Simulation summary

Compound; Symmetry; Case; Method; Remark; Highest zone-center phonon frequency [cm-1]
AuC2N3; No. 63; -; rVV10; without LO-TO splitting; 2349
A15 Mo3Ir; -; at a pressure of 5 GPa; HSEsol; without LO-TO splitting; 242
Ta2CrFe; Fm-3m; +1% biaxial strain in the (001) plane; r²SCAN; without LO-TO splitting; 303
NaCdP; P63/mmc; -; GGA-PBEsol; without LO-TO splitting; 287
Sn3CGe2; I-4m2; -; GGA-PBEsol; without LO-TO splitting; 438
Ir2Rh; Immm; -; GGA-PBEsol; without LO-TO splitting; 198
La2Ag3Si; Pmm2; -; r²SCAN; "doubtful: it relaxed to a cell whose proportions differ from the given one's by over 8%; without LO-TO splitting"; 286
antimony sulfide; No. 14; biaxially strained by -0.8% in the (010) plane; r2SCAN+D3(BJ); without LO-TO splitting; 352